With r2SCAN+rVV10, we obtain for the reaction N2H4(g) → N2H3* + H* (dissociative adsorption; N2H3 goes to the Al atom and H to the N atom) at two bonded surface atoms (bare Al and bare N) on bare (11-20) face of AlN (1.07 nm² cell) a saddle-point distance R(N···Al) of the bond formed in the reaction of 2.07 Å, a saddle-point distance R(H···N) of the bond formed in the reaction of 1.41 Å, a saddle-point distance R(N···H) of the bond broken in the reaction of 1.22 Å and a lower limit for the imaginary reaction-coordinate frequency of the activated complex of 1209 cm⁻¹.